DFT results

crystal	symmetry	system	theory	remark	result
substitutional O (Si site, 2.6 Å deep) in Si-terminated RhSi(011) (MnP prototype)	-	axis convention b < a < c, O relaxes away from the substitutional site	r2SCAN+rVV10 on rescaled rev-vdW-DF2 geometries	the same calculation in rev-vdW-DF2 missed its lab check on pure metals	substitution energy (O taken from gaseous H2O minus H2, Si returned to solid Si) 4.25 eV; segregation energy (from the like site 4.2 Å deep, negative if this site is favored) 0.30 eV
amorphous In-Ga-Zn oxide (In:Ga:Zn = 1:1:4)	-	H atom (neighbours Zn at 1.80 Å (which has 3 O), Zn at 1.83 Å (3 O), Zn at 1.99 Å (3 O); nearest O at 2.68 and 2.71 Å; H at 2.27 Å) at an O vacancy holding two H (charge +1; as two H on metals; the missing O was bonded to 1 In and 3 Zn; nearest metals Zn at 1.8 Å, Zn at 1.9 Å, Zn at 2.1 Å, In at 2.6 Å and Ga at 3.2 Å)	HSE06 on r2SCAN geometries	a learned potential made the glass; this form is never the stable one in HSE06	isotropic ¹H hyperfine coupling 299 MHz; principal ¹H hyperfine value (smallest in size) 297 MHz; principal ¹H hyperfine value (middle in size) 297 MHz; principal ¹H hyperfine value (largest in size) 304 MHz
(11-20)-cut slab of B4 (wurtzite, P63mc) GaN with 10 cationic layers and vacuum on both sides	-	29 Å² surface cell, 4 H<sub>2</sub>O added to each of the top and bottom faces	r2SCAN on r2SCAN+rVV10 geometries	the same calculation in r2SCAN+rVV10 missed its lab check	surface energy (mean of both faces, relative to the crystal and free H2O at 0 K) -1.57 J/m2; energy change from the bare film (per H2O taken up, negative if favorable) -1.578 eV
dried amorphous SiO<sub>2</sub> surface exposing strained Si sites (free OH density 1.4 nm⁻²)	-	reaction O-H* + GeCl4 → O-GeCl3* + HCl, in-plane cell area 1.45 nm², pressure of the gas 10 Pa	transition-state theory on ωB97M-V//r2SCAN+rVV10	r2SCAN+rVV10 missed its lab check on sticking probabilities; one patch of a glass that a learned potential made; the slab has a lower form	Arrhenius activation energy of the reaction from the adsorbed state (250 °C) 1.15 eV; log10 of the rate constant of the reaction from the adsorbed state in s⁻¹ (250 °C) 0.4; log10 of the reverse rate constant in s⁻¹ (250 °C) 1.5; log10 of the reaction probability per collision (250 °C) -10.6
reaction AlH(iPr-amd)* → AlH* + iPr-amd* on Al-terminated θ-CuAl2(001)	-	iPr-amd: N,N'-diisopropylacetamidinate	r2SCAN+rVV10//rev-vdW-DF2	the same calculation in rev-vdW-DF2 missed its lab check; the saddle has no imaginary mode on a rigid slab	activation barrier from the adsorbed reactant 1.04 eV
reaction CH<sub>3</sub>OH* → CH<sub>3</sub>* + OH* on Si-terminated PtSi(011) (axes b < a < c)	-	-	harmonic transition-state theory on optB88-vdW//rev-vdW-DF2	the same calculation in rev-vdW-DF2 missed its lab check on barriers	log10 of the forward rate constant in s⁻¹ (200 °C) 6.9; log10 of the forward rate constant in s⁻¹ (300 °C) 8.1; log10 of the forward rate constant in s⁻¹ (400 °C) 9.0; log10 of the backward rate constant in s⁻¹ (300 °C, per site at unit coverages) -14.3; log10 of the reaction probability per collision from the gas (300 °C) -1.6
aqueous [Ni(HS)(H2O)5]⁺	-	octahedral, triplet; ligand, in any protonation state: sulfide	B3LYP-D4/C-PCM with no outer waters	-	bond length from Ni to HS 2.379 Å; shortest bond length from Ni to water 2.113 Å; longest bond length from Ni to water 2.144 Å
gaseous GaMe2(CH2Ph)	-	name: (benzyl)dimethylgallium	ωB97M-V//ωB97X-D3(BJ)	-	vertical ionization energy 8.02 eV
gas-phase reaction SnFCl3 → SnFCl2 + Cl	-	-	a collision-limit estimate on ωB97M-V//PBE0-D3(BJ)	not checked against measurements	log10 of an upper bound on the high-pressure rate constant in s⁻¹ (200 °C) -21.1; log10 of an upper bound on the high-pressure rate constant in s⁻¹ (300 °C) -14.4; log10 of an upper bound on the high-pressure rate constant in s⁻¹ (400 °C) -9.6
the gas-phase ligand exchange SiH2I2 + Al(C2H5)3 → SiHI2CH2CH3 + AlH(C2H5)2	-	-	transition-state theory with Eckart tunneling on ωB97M-V//ωB97X-D3(BJ)	not checked against measurements	log10 of the rate constant in cm³ molecule⁻¹ s⁻¹ (100 °C, high-pressure limit) -24.8; log10 of the rate constant in cm³ molecule⁻¹ s⁻¹ (200 °C, high-pressure limit) -23.0; log10 of the rate constant in cm³ molecule⁻¹ s⁻¹ (300 °C, high-pressure limit) -21.9; log10 of the rate constant in cm³ molecule⁻¹ s⁻¹ (400 °C, high-pressure limit) -21.0
α-quartz GeO<sub>2</sub>	P3<sub>1</sub>21, trigonal	Mo in an interstitial position (Mo<sub>i</sub>)	G0W0@r2SCAN + r2SCAN relaxation energies	a lower state may be missing; less sure for a partly filled d or f shell; an unsure finite-size correction; the host's gap may be too narrow; not converged with the cell's size; not checked against measurements	transition level above valence band (+3/+2) 3.32 eV; transition level above valence band (+2/+1) 3.75 eV
amorphous In-Ga-Zn oxide (In:Ga:Zn = 1:3:2)	-	O atom (bonded to 2 Ga and 1 Zn; 3.25 Å from the defect) at interstitial H (charge -1; as a hydroxyl; nearest metals Ga at 2.4 Å, Ga at 2.5 Å, Zn at 2.6 Å, Zn at 2.7 Å and In at 2.8 Å)	DFT-r2SCAN	such values missed their lab check; a learned potential made the glass; metals trap two of the electrons, and in HSE06 such forms are almost never as stable as charge +1	quadrupole coupling C_Q of ¹⁷O 5.45 MHz; field-gradient asymmetry η 0.35
gaseous SbH2I	-	name: dihydridoiodoantimony	ωB97M-V without VV10//ωB97X-D3(BJ)	not checked against measurements	mean static electronic polarizability 11.9 Å³
SiHCl<sub>3</sub>/IrSi(011), Si-terminated, axes b < a < c	-	-	optB88-vdW//rev-vdW-DF2	the same calculation in rev-vdW-DF2 missed its lab check on binding energies	harmonic free energy of adsorption at 10 Pa (200 °C) 0.63 eV; harmonic free energy of adsorption at 10 Pa (300 °C) 0.86 eV; harmonic free energy of adsorption at 10 Pa (400 °C) 1.10 eV
gaseous Ru(O2CH)3⁻	-	anion of: tris(formato)ruthenium	ωB97M-V//ωB97X-D3(BJ)	-	ground-state spin multiplicity 1
amorphous mixed oxide of indium, gallium and zinc in the atomic proportions 1:2:1	-	Ga atom (bonded to 4 O; 2.49 Å from the defect) at interstitial H (charge -1; as H on metal; nearest metals Zn at 1.7 Å, Ga at 1.9 Å, Ga at 2.5 Å, Ga at 2.8 Å and Zn at 3.1 Å)	DFT-r2SCAN	not checked against measurements; a learned potential made the glass; usually not the lowest form at this charge; includes a lasting rearrangement of the glass; without the cell's charged background, about 0.2 eV higher per unit of positive charge; with the core hole its sign may differ	initial-state Ga 1s binding-energy shift (relative to its element's mean in the defect-free film) 0.14 eV; initial-state Ga 1s binding-energy shift (relative to the same atom without the defect) -0.04 eV
SiH<sub>4</sub> adsorbed on the Ru(0001) surface precovered with 11.8 × 10^14 Si atoms/cm²	-	surface cell area 1.02 nm²	r2SCAN+rVV10//rev-vdW-DF2	the same calculation in rev-vdW-DF2 missed its lab check on clean surfaces; an adsorbed state may be short-lived; the layer has a lower arrangement that the search missed	adsorption energy (negative if bound) -0.25 eV
Hf(NEtMe)4 adsorbed on bare cubic TaN(100), distorted	-	intact molecule, surface coverage 0.65 nm^-2	r2SCAN+rVV10	the thin slab distorts; the surface is metastable, as it has a lower form	net Bader charge on the adsorbate -0.23 e; work function change on adsorption -1.03 eV
t-phase (P42/nmc) Hf<sub>0.25</sub>Zr<sub>0.75</sub>O<sub>2</sub> with an uncompensated O-vacancy concentration of 1.56% of O sites	-	zero stress, one Zr<sub>24</sub>Hf<sub>8</sub>O<sub>63</sub> special quasirandom structure (SQS)	DFT-PBEsol	the same calculation in r2SCAN+rVV10 missed its lab check	energy relative to the polar Pca21 phase 36.4 meV per formula unit
isolated slab with 4 metal-atom layers built from bulk ferroelectric Pca21 Hf<sub>0.5</sub>Zr<sub>0.5</sub>O<sub>2</sub> in the (011) orientation	-	c-axis polarization, alternating hafnium and zirconium planes, uptake of 3 H<sub>2</sub>O per face, negative face gaining 1 H⁺ from the positive face, both per 37 Å² cell	r2SCAN+rVV10	not checked against measurements	mean bond length of O bound to 3 cations (at the polarization's negative face) 2.09 Å; mean Bader charge of O bound to 3 cations (at the polarization's negative face) -1.30 e; mean bond length of OH bound to 1 cation (at the polarization's negative face) 2.14 Å; mean Bader charge of OH bound to 1 cation (at the polarization's negative face) -0.68 e; mean bond length of OH bound to 2 cations (at the polarization's negative face) 2.23 Å; mean Bader charge of OH bound to 2 cations (at the polarization's negative face) -0.71 e
amorphous mixed oxide of indium, gallium and zinc in the atomic proportions 4:1:1	-	O atom (neighbours In at 2.02 Å (which has 4 O), In at 2.06 Å (5 O), In at 2.23 Å (6 O)), sample 1, generated by quenching, no defect introduced, smeared by 1 eV, energy axis anchored to the peak position measured for ZnO	LAK with a full core hole on r2SCAN geometries	such values missed their lab check; a learned potential made the glass	onset of the O K-edge absorption (where the cross-section reaches 0.25 Mb) 530.87 eV; centroid of the O K-edge absorption (over 528 to 548 eV) 538.04 eV; peak energy of the O K-edge absorption (1st of 4 peaks) 533.1 eV; peak energy of the O K-edge absorption (2nd of 4 peaks) 534.5 eV; peak energy of the O K-edge absorption (3rd of 4 peaks) 536.6 eV; peak energy of the O K-edge absorption (4th of 4 peaks) 543.5 eV
non-crystalline In-Zn oxide of metal composition In:Zn = 2:1	-	19 O atoms (those within 4 Å of the defect) at an O vacancy holding two H (charge 0; as two H on metals; the missing O was bonded to 4 In; nearest metals In at 2.1 Å, In at 2.2 Å, In at 2.7 Å, In at 3.0 Å and In at 3.5 Å)	DFT-r2SCAN	not checked against measurements; a learned potential made the glass; the structure isn't a minimum in HSE06	mean initial-state O 1s binding-energy shift (relative to the same atoms without the defect) 0.00 eV
MFM capacitor at 0 V (ferroelectric: Pca21 Hf<sub>0.5</sub>Zr<sub>0.5</sub>O<sub>2</sub> (001), both electrodes: Si-terminated CoSi<sub>2</sub> (001))	-	16 cation layers thick, ordered alloy, fluorite-type CoSi<sub>2</sub> strained to match the film, abrupt interfaces, single domain, polarization referenced to cubic fluorite	RPBE on r2SCAN+rVV10 geometries	not checked against measurements; the electrode is strained by up to 5.1%	out-of-plane electric field in the film (negative if it opposes the polarization) -0.1 MV/cm
substitutional Ge on the Se site in freestanding 2H-MoSe<sub>2</sub> monolayer	-	-	dielectric-dependent range-separated hybrid r2SCAN	the defect holds the carrier little better than the perfect sheet does; a charge is only barely stable; such values missed their lab check	transition level above valence band (-1/-2) 2.36 eV; transition level below conduction band (-1/-2) 0.07 eV; transition level relative to the vacuum level (-1/-2) -3.62 eV